Calculated properties

Compound  Case  Theory  Remark  Result
the reaction BH* → B* + H* on Mo(321)  -  RPBE//rev-vdW-DF2  not checked against measurements  reaction energy relative to isolated adsorbed species, without coadsorbate interactions -0.04 eV
elementary step cyclo[CH(SiH2)CHCHCHCH]_ads → Cp_ads + SiH2_ads at the nickel/silicon-terminated NiSi(111) surface  -  r2SCAN+rVV10//rev-vdW-DF2  not checked against measurements  reaction energy relative to isolated adsorbed species, without coadsorbate interactions -0.38 eV
CH2NH* dissociation to CHNH* + H* on the IrAl(110) surface exposing both Al and Ir  -  optB88-vdW//rev-vdW-DF2  not checked against measurements  reaction energy relative to isolated adsorbed species, without coadsorbate interactions -0.22 eV
Si0.5Ge0.5(100)-(2×1) with one F per dimer atom  etch step F(g) → F (on its neighbour Si), with none of the surface's bonds parted (the first reaction of F• near the Ge-Si back bond of (*Si)2(*SiF)GeF), at a site where one Si atom starts bonded to Si at 2.35, Ge at 2.39, Ge at 2.40, Ge at 2.40 Å, 1.22 nm² cell  r2SCAN+rVV10  not checked against measurements; its electronic state is in doubt; one random arrangement of the alloy  energy change from the separated reactants to the product -3.61 eV
hydrogenated amorphous silicon nitride (SiN:H) with 20% H (modelled as Si44N62H26)  reaction Si-N + CH3OH → Si-OCH3 + H-N of one molecule with one Si-N bond, at one 1.76 Å bond picked as typical, with the attacked Si bonded to 4 N, and the leaving N to 1 H and 2 Si at angles of 103° and 121° to the bond  PBE0-D3(BJ) on r2SCAN+rVV10 geometries  the same calculation in r2SCAN+rVV10 missed its lab check on reaction energies; the glass is a bond-switching model; the attacked bond doesn't fully break  reaction energy ΔE referenced to the isolated molecule and the bare glass, negative if favorable 1.73 eV
amorphous Si3N4 with 4.3×10¹⁴ cm⁻² NH2 and 4.3×10¹⁴ cm⁻² NH  reaction N-H* + MoO2Cl2 → N-MoO2Cl* + HCl at a full inhibitor layer of benzotriazole (bound by benzotriazole + NH2* → C6H4N3* + NH3; 3.4 per nm²), A = 1.16 nm² per cell  r2SCAN+rVV10  not checked against measurements; its edge-sharing tetrahedra may be unusually reactive; one patch of a glass that a learned potential made; other bonds change too; the by-product is still bonded; the slab has a lower form  E(intermediate with bound byproduct) − E(separated reactants) -0.22 eV
H-passivated Si(001)-(2×1) with −3.0% biaxial in-plane strain  reaction Sn (second layer) + Si (top layer) → Sn (top layer) + Si (second layer) (direct exchange between the top two layers; the two bonded atoms swap places directly, with no adatom or vacancy to help), A = 2.22 nm² per surface cell  RPBE//r2SCAN+rVV10  not checked against measurements  net energy change on reaction, ΔE -0.12 eV
cleavage of Al(CH3)I* into AlI* and CH3* on γ-TiAl(110) terminated by Al  -  optB88-vdW//rev-vdW-DF2  this method puts whole depositions too far uphill  reaction energy relative to isolated adsorbed species, without coadsorbate interactions 0.33 eV
reaction Al(CH3CH(CH2)CH3)I2* → Al(CH3CH(CH2)CH3)I* + I* on Al-terminated θ-CuAl2(001)  -  optB88-vdW//rev-vdW-DF2  this method puts whole depositions too far uphill  reaction energy relative to isolated adsorbed species, without coadsorbate interactions 0.12 eV
clean Ru(0001)  reaction Hf(NMe2)4 → C8H23HfN4* + H* (by C-H scission; Hf(NMe2)4 = tetrakis(dimethylamido)hafnium) at a full inhibitor layer of ethanethiol (bound by EtSH → C2H5S* + ½ H2; 6.3 per nm²), less one molecule per cell,, A = 1.57 nm² per cell  r2SCAN+rVV10  not checked against measurements; a product has no bond to the surface, and might desorb  adsorbed-product state energy with respect to the isolated reactants 0.45 eV
AlH3Cl* dissociation to AlH2Cl* + H* on the Al3Sc(111) surface exposing both Al and Sc  -  r2SCAN+rVV10//rev-vdW-DF2  this method puts whole depositions too far uphill  reaction energy relative to isolated adsorbed species, without coadsorbate interactions -0.58 eV
reaction cyclo[CCHCHCHCHCH]* → cyclo[CCCHCHCHCH]* + H* on Mo/Si-terminated tetragonal MoSi2(110)  -  optB88-vdW//rev-vdW-DF2  not checked against measurements  reaction energy relative to isolated adsorbed species, without coadsorbate interactions -0.32 eV
reaction C2H4* → 2 CH2* on Si-terminated C54-TiSi2(111)  -  r2SCAN+rVV10//rev-vdW-DF2  not checked against measurements  reaction energy relative to isolated adsorbed species, without coadsorbate interactions 0.29 eV
hydroxylated rutile SnO2(110) with 4.7 terminal OH and 4.7 μ-OH per nm²  reaction O-H* + O-Sn(NMe2)3* → (O)2Sn(NMe2)2* + HNMe2 (later ligand exchange; following O-H* + Sn(NMe2)4 → O-Sn(NMe2)3* + HNMe2; the grafted Sn is bonded to one O and one OH of the surface), A = 1.29 nm² per surface cell  rev-vdW-DF2//r2SCAN+rVV10  not checked against measurements; sensitive to the slab's thickness  reaction energy to the separated products at the best site found 0.34 eV
a-SiO2 with an OH site density of 4.1 sites/nm²  reaction [C2H3O2]* + MoOF4 → F* + [C2H3O2]MoOF3 at a full inhibitor layer of acetic acid (bound by AcOH + OH* → C2H3O2* + H2O; 3.4 per nm²), less one molecule per cell,, A = 1.45 nm² per cell  ωB97M-V//r2SCAN+rVV10  not checked against measurements; one patch of a glass that a learned potential made; the slab has a lower form  adsorbed-product state energy with respect to the isolated reactants -1.02 eV; reaction energy from the separated reactants to the separated products -0.19 eV
hydroxyl-terminated β-Ga2O3(010), 5.8 terminal OH and 5.8 bridging OH per nm²  reaction O-H* + ZrCl4 → O-ZrCl3* + HCl (first ligand exchange), A = 1.37 nm² per surface cell  HSE06-D3(BJ)//r2SCAN+rVV10  not checked against measurements; other bonds change too  reaction energy from separated reactants to separated products -1.59 eV; ΔE_rxn from the separated reactants to the adsorbed products, prior to desorption -2.04 eV; desorption energy of the volatile product 0.45 eV
monoclinic HfO2(-111) hydroxylated with 2.3 terminal OH, 2.3 bridging OH and 2.3 H2O per nm²  etch step *Hf + *OH + HI(g) → *Hf-I + H2O(g) (HI turning OH into H2O), surface area of 1.31 nm² per cell  RPBE//r2SCAN+rVV10  not checked against measurements  reaction energy from the separated reactants to the separated products -0.48 eV; ΔE_rxn (separated reactants → adsorbed products, before desorption) -0.85 eV; energy to desorb the gaseous product 0.36 eV
Al(CH3)3Cl* dissociation to Al(CH3)3* + Cl* on the NiAl(110) surface exposing both Al and Ni  -  rev-vdW-DF2  this method puts whole depositions too far uphill  reaction energy relative to isolated adsorbed species, without coadsorbate interactions -0.24 eV
Pt(111) whose terrace holds 3.7 Cl atoms per nm²  etch step *PtCl2 + *Cl → PtCl3(g) (the Pt is an adatom, and takes Cl from the terrace), surface area of 1.07 nm² per cell  rev-vdW-DF2//r2SCAN+rVV10  not checked against measurements; its electronic state is in doubt  ΔE to the adsorbed final state, prior to desorption -0.14 eV; reaction energy to the adsorbed product in its lowest form found -0.21 eV
c-[CCH(O)CHCHCHCH2]* + O* → c-[CCH(O)CHCHCHCH]* + OH* on Rh(211)  -  rev-vdW-DF2  not checked against measurements  reaction energy relative to isolated adsorbed species, without coadsorbate interactions -0.41 eV
elementary step CH2C* + * → CH2* + C* on Cu(111)  -  RPBE//rev-vdW-DF2  not checked against measurements  reaction energy relative to isolated adsorbed species, without coadsorbate interactions 2.54 eV
reaction of adsorbed Al(CH3CH(CH2)CH3)2 with adsorbed CoCl2 to give adsorbed Al(CH3CH(CH2)CH3)2Cl and CoCl on the Al/Co-terminated (110) surface of CoAl  -  optB88-vdW//rev-vdW-DF2  this method puts whole depositions too far uphill; the program warned about an electronic state  reaction energy relative to isolated adsorbed species, without coadsorbate interactions -0.26 eV
reaction Ir(acac)(CO)2* + O* → Ir(CH3C(O)CC(CH3)O)(CO)2* + OH* on Ir(111)  acac: acetylacetonate  optB88-vdW//rev-vdW-DF2  this method puts whole depositions too far uphill  reaction energy relative to isolated adsorbed species, without coadsorbate interactions 0.22 eV
the reaction CH3C(CH2)C(CH3)CH3* → dmbd* + H* on Al-terminated RuAl(100)  dmbd: 2,3-dimethylbutadiene  RPBE//rev-vdW-DF2  not checked against measurements  reaction energy relative to isolated adsorbed species, without coadsorbate interactions -0.09 eV
elementary step NH3* + Cl* → NH2* + HCl* on W(110)  -  r2SCAN+rVV10//rev-vdW-DF2  not checked against measurements  reaction energy relative to isolated adsorbed species, without coadsorbate interactions 1.63 eV
amorphous hydrogenated silicon carbonitride (a-SiCN:H) containing 39 at.% hydrogen (Si36N22C28H54 model)  reaction Si-CH3 + HF → Si-F + CH4 of one molecule with one Si-CH3 bond, one bond chosen as representative, 1.87 Å long, coordination 2 N + 2 C at the attacked Si and 3 H + 1 Si at the leaving C, angles to the bond at that C 107°, 111°, 115°  r2SCAN+rVV10  this method missed its lab check on reaction energies; the glass is a bond-switching model  overall reaction energy from the separated molecule and glass to the reacted glass and gaseous by-product (negative if exothermic) -1.73 eV
fluorinated (111)-oriented slab of bixbyite Y2O3 with 9.3 × 10¹⁴ fluorine atoms per cm²  etch step *YF3 + HCl(g) → *YF3-Cl + H (on 1 O) (HCl splitting its H-Cl bond), surface area of 1.94 nm² per cell  r2SCAN+rVV10  not checked against measurements; the surface has many forms, and lower ones may exist  energy change from the separated reactants to the product -1.61 eV
the reaction Mo(NH2)(CO)3* → Mo(NH)(CO)3* + H* on Mo/N-terminated β-Mo2N(001)  -  r2SCAN+rVV10//rev-vdW-DF2  this method puts whole depositions too far uphill  reaction energy relative to isolated adsorbed species, without coadsorbate interactions -0.14 eV
otherwise H-covered Si(001)-2×1  reaction SiH2Cl* → SiH* + HCl(g) (elimination from an adsorbed fragment; the group's Cl leaves with one of its own H atoms) at the two atoms of one dimer (Si-SiH2Cl and Si-H), 2.36 nm² cell  ωB97M-V//r2SCAN+rVV10 with a CCSD(T) cluster correction  not checked against measurements  net reaction energy to the desorbed, separated products 2.88 eV; energy change of reaction up to the adsorbed products 2.69 eV; desorption energy of the volatile product 0.19 eV
*W(CH3)2 → *W(CH3) + *CH3 on the Si-terminated (112) facet of tetragonal-phase WSi2  -  RPBE//rev-vdW-DF2  this method puts whole depositions too far uphill  reaction energy relative to isolated adsorbed species, without coadsorbate interactions -0.84 eV
PH* → H* + P* on the Si-terminated PtSi(011) surface (b < a < c setting)  -  rev-vdW-DF2  not checked against measurements  reaction energy relative to isolated adsorbed species, without coadsorbate interactions -0.27 eV
the reaction Ni(tmeda)Cl* → NiCl* + tmeda* on Ni-terminated δ-Ni2Si(100) (axes b < a < c)  tmeda: tetramethylethylenediamine  RPBE//rev-vdW-DF2  this method puts whole depositions too far uphill  reaction energy relative to isolated adsorbed species, without coadsorbate interactions -0.53 eV